Computed values

[transition-state theory with Eckart tunneling on r²SCAN-D4//ωB97X-D3(BJ)] gas-phase abstraction Ru(cymene)(tmm) + H → Ru(cyclo[C(CH(CH2)(CH3))CHCHC(CH3)CHCH])(tmm) + H2, cymene: p-cymene, tmm: trimethylenemethane (remark: not checked against measurements): log10 of the high-pressure-limit rate constant (cm³ molecule⁻¹ s⁻¹) at 100 °C = -12.1, log10 of the high-pressure-limit rate constant (cm³ molecule⁻¹ s⁻¹) at 200 °C = -11.9, log10 of the high-pressure-limit rate constant (cm³ molecule⁻¹ s⁻¹) at 300 °C = -11.7, log10 of the high-pressure-limit rate constant (cm³ molecule⁻¹ s⁻¹) at 400 °C = -11.5